{"formula": "MgCdHfO4", "sg": "Imma", "xc": "r2SCAN", "CBM effective mass [m0]": 0.35}
{"formula": "Ag3P", "sg": "Pm-3m, #221", "xc": "HISS", "CBM effective mass [m0]": 0.29}